Computed values

## Cu (Fm-3m), step along [001] on the (110) surface, unreconstructed, one layer high
LDA on rescaled PBEsol geometries results
remark: not checked against measurements; not resolved from the numerical error
step-step repulsion coefficient A (in an energy per length of A/w² for terraces of width w): 13 meV Å

## Rh (Fm-3m), step along [1-12] on the (110) surface, unreconstructed, one layer high
GGA-PBEsol results
remark: not checked against measurements; not converged with the slab's thickness or the k-mesh; not resolved from the numerical error
step-step repulsion coefficient A (in an energy per length of A/w² for terraces of width w): 162 meV Å